Computed values

crystal & space group & functional & remark & magnetization M [μB per atom] & observed \\
\hline
CaAsS$_3$ & No. 12 & r²SCAN+rVV10 & - & 0.00 & - \\
W$_{15}$IrC$_{16}$ & No. 42 & r²SCAN & - & 0.00 & - \\
BaC2O4·H2O & C2/m & HSE06 & - & 0.00 & - \\
Sc$_8$RuCu$_2$ & No. 12 & r²SCAN & - & 0.00 & - \\
LaPd$_3$Pt$_2$ & No. 65 & LDA & - & 0.00 & - \\
CaGa$_2$Ge$_2$O$_8$ & No. 15 & r²SCAN & - & 0.00 & - \\
HfTaB$_3$ & No. 63 & r²SCAN & - & 0.00 & - \\
Cu$_8$Cd$_4$Sn$_3$OsTe$_8$Se$_8$ & No. 44 & r²SCAN+rVV10 & - & 0.00 & - \\
MnFe64Si63 & Pm-3m & r²SCAN & the magnetic order is undecided & 0.04 & - \\
LuSc$_2$N$_3$ & No. 71 & HSE06 & - & 0.00 & - \\
NaSr$_7$Sn$_8$F$_{48}$ & No. 225 & r²SCAN0 & the magnetic order is undecided & 0.02 & - \\
Ba$_3$Ag$_3$Cd$_2$ & No. 63 & r²SCAN & - & 0.00 & - \\
HfTaSe$_4$ & No. 6 & r²SCAN & the magnetic order is undecided & 0.17 & - \\
BiAsO4 & P21/c & r²SCAN & - & 0.00 & - \\
Ca$_2$Zn$_5$Ge & No. 63 & r²SCAN+rVV10 & - & 0.00 & - \\
Mn$_2$Sn & No. 12 & r²SCAN & - & 0.00 & Mn2Sn (P63/mmc): saturation moment per atom 0.9 μB \\
BaAg3In3 & Pmmn & r²SCAN & - & 0.00 & - \\
Cs$_{16}$Ag$_8$YSc$_7$Br$_{48}$ & No. 225 & HSEsol & - & 0.00 & - \\
NaYZn17 & R3m & r²SCAN & - & 0.00 & - \\
Mg8Cd23GeSe32 & P-42m & HSEsol & - & 0.00 & - \\
ScAl$_2$B$_6$ & No. 191 & r²SCAN & - & 0.00 & - \\
Ba3TaNbO7 & I4mm & r²SCAN & - & 0.00 & - \\
HfVO$_4$ & No. 13 & HSEsol & - & 0.00 & - \\
Ga-jadeite (NaGaSi$_2$O$_6$) & - & HSE06 & - & 0.00 & - \\
La$_3$IrPt & No. 12 & r²SCAN & - & 0.00 & - \\
ordered TiGe$_{1.5}$Si$_{0.5}$ & No. 51 & r²SCAN & - & 0.00 & - \\
ordered Hf$_{0.8}$Ti$_{0.2}$N & No. 166 & r²SCAN & - & 0.00 & - \\
NaSH & P21/m & r²SCAN+rVV10 & - & 0.00 & - \\
Mn$_4$FeGa & No. 12 & r²SCAN+rVV10 & - & 0.00 & - \\
Ir$_3$Zn & No. 44 & r²SCAN & - & 0.00 & - \\
orthorhombic LaGaO3 & Pnma & HSEsol & - & 0.00 & - \\
Ta$_4$MoC$_4$ & No. 156 & r²SCAN & - & 0.00 & - \\